Computed values

amorphous multicomponent oxide with In, Ga and Zn cations in a mole ratio of 1:1:2, O atom (bonded to 1 In and 3 Zn; 3.30 Å from the defect) at an O vacancy holding two H (charge +2; as one H on metal and a hydroxyl; the missing O was bonded to 2 In and 2 Zn; nearest metals Zn at 1.9 Å, In at 2.2 Å, In at 2.5 Å, Zn at 2.6 Å and Ga at 3.3 Å) by r2SCAN (remark: such values missed their lab check; a learned potential made the glass) → NQCC C_Q for ¹⁷O 3.02 MHz, quadrupolar asymmetry 0.33
amorphous indium aluminum oxide (In:Al = 2:1 in atomic ratio) with interstitial hydrogen, charge state -1, H forms a hydroxyl on an O with two In neighbours (2.10, 2.25 Å), nearest other O 1.73 Å from H by r2SCAN (remark: a learned potential made the glass; this method's wavenumbers just missed their lab check) → harmonic O–H stretch wavenumber 3268 cm^-1, O-H bond length 0.987 Å, QB(H) 0.60 e
ordered Hf0.5Zr0.5O2 [No. 7], nearest-neighbor Al_{Hf}–Ta_{Hf} pair, polar orthorhombic phase, Hf and Zr in alternate (001) planes, charge -1, spin 1/2, about C1 symmetry, nucleus: Ta with 7 O at 1.97 to 2.34 Å, part of the defect and with the most spin by HSE06 → local spin population from Voronoi analysis 0.695 electrons, s-orbital spin population in the atom's PAW sphere 0.084 electrons, site-projected net spin of p character (PAW sphere) 0.001 electrons, Nd↑ − Nd↓ in the atom's PAW sphere 0.690 electrons, f-projected spin magnetization within the atom's PAW sphere 0.001 electrons
PtAl2 [Fm-3m], Ir migration by the vacancy mechanism, on Al's site, paired with a vacancy of Al by PBEsol on r²SCAN geometries (remark: not checked against measurements) → vacancy–solute binding energy, positive for attraction 0.99 eV
zinc-blende ZnS(110) slab bearing two intact H2S, one SH and one H for every three surface Zn atoms, band of the S-H stretch of weakly hydrogen-bonded SH2 bonded to Zn (the lower in wavenumber of 2 such; one mode per cell) at the reacting site before the step S-H* + MoO2Cl2 → S-MoO2Cl* + HCl, computational cell 1.2 nm² in area by rev-vdW-DF2 (remark: not checked against measurements) → IIR per cell (E ⊥ surface) 2.1 km/mol
gas-phase ligand-exchange intermediate (reactants GaH(CH3)2 + BH3, products GaH2(CH3) + BH2CH3), in the singlet state, with the new bonds and those yet to be cleaved by ωB97M-V//ωB97X-D3(BJ) (remark: not checked against measurements) → ΔH(298 K) relative to separated reactants -106.6 kJ/mol
Si vacancy-2H complex in the near-interface region of SiO2 on strained Si0.75Ge0.25(001) matched to Si, at a depth of 0.9 Å in the Si0.75Ge0.25 from interface 1 by HISS (remark: one site in one model; shallow levels aren't counted; includes a wider rearrangement of the stack) → equilibrium defect charge state across the full band gap of Si0.75Ge0.25 0.00 e
reaction NO* → N* + O* on Si/Ti-terminated C54-TiSi2(131) (axes a < b < c) by rev-vdW-DF2 (remark: not checked against measurements) → surface reaction energy ΔE, each adsorbate in its own cell -3.15 eV